Crystal	Symmetry	Case	Theory	Remark	Result
YSbO4	I41/amd	-	r2SCAN	-	density 5.172 g/cm³; mean distance to the nearest neighbour 1.946 Å; lattice constant a 7.227 Å; lattice constant c 6.753 Å; mean distance from the Sb site to its 4 nearest neighbours 1.878 Å
tetragonal Ba<sub>2</sub>TiSnO<sub>6</sub> (barium titanium tin oxide)	P4/mmm, tetragonal	+1.5% strain applied along the [001] axis	PET-OMat-S (machine-learned potential)	-	energy relative to the unstrained cell 1.927 meV/atom; uniaxial stress, positive in tension 2.944 GPa
La2Au6Tl	P-3m1	-	r2SCAN+rVV10+SOC	-	volume 22.3 Å³/atom
trigonal Sr<sub>2</sub>CN<sub>2</sub>F<sub>2</sub>	P-3m1, trigonal	-	optB86b-vdW	-	mean electron effective mass 0.62 m_e
triclinic MnSe<sub>5</sub>F	P1, triclinic	-	PBEsol+DMFT	-	largest lasting moment of a d shell in the paramagnet 4.606 μB; largest instantaneous moment of a d shell 4.642 μB
Cu2Ag7	P-31m	at 3 GPa	HSE06	-	density of states within about 0.2 eV of the Fermi level 0.205 states/eV per atom
trigonal MoW<sub>3</sub>S<sub>7</sub>Te	P3m1, trigonal	-	GFN1-xTB (tight binding)	doubtful: it relaxed to a cell whose proportions differ from the given one's by over 8%	mean electron effective mass 0.89 m_e
TiMn2Fe5	I4/mmm	-3% biaxial strain in the (001) plane	PBEsol	doubtful: it relaxed to a cell whose proportions differ from the given one's by over 8%	density of states within about 0.2 eV of the Fermi level 1.015 states/eV per atom; spin polarisation near the Fermi level -11.09 %; largest spin moment on one atom 1.464 μB; energy relative to the unstrained cell 25.94 meV/atom; mean in-plane stress, positive in tension -13.24 GPa
Mo3VS8	Cmcm	-	r2SCAN+rVV10	-	density of states within about 0.4 eV of the Fermi level 0.322 states/eV per atom; energy relative to the Pmm2 order 2.201 meV/atom
orthorhombic CoPt<sub>5</sub> intermetallic	Amm2, orthorhombic	-	PBEsol+DMFT	-	largest lasting moment of a d shell in the paramagnet 1.751 μB; largest instantaneous moment of a d shell 1.977 μB
tetragonal Ni<sub>6</sub>Zn<sub>2</sub>N (nickel zinc nitride)	P4/mmm, tetragonal	-	SevenNet-0 (machine-learned potential)	-	formation energy -0.16 eV/atom
trigonal NaHg<sub>2</sub>LaP<sub>2</sub> (sodium mercury lanthanum phosphide)	P-3m1, trigonal	-	PBEsol	-	density of states within about 0.2 eV of the Fermi level 0.277 states/eV per atom
tetragonal Ba<sub>2</sub>SrAlO (barium strontium aluminum oxide)	P4/mmm, tetragonal	in the unit cell of Ba<sub>2</sub>SrInO	MACE-MPA-0 (machine-learned potential)	-	bulk modulus 32 GPa
C8H8O2Te2	P-1	-0.5% biaxial strain in the (001) plane	HSE06+D3	-	calculated band gap 1.15 eV
monoclinic V<sub>2</sub>Ti<sub>3</sub>Si<sub>4</sub> (vanadium titanium silicide)	P2<sub>1</sub>/c, monoclinic	-	PET-OMat-S (machine-learned potential)	-	volume 14.5 Å³/atom
pyrochlore bismuth iridate	-	-	vdW-DF-C09	doubtful: it includes the strain energy of another functional's geometry	formation energy -1.32 eV/atom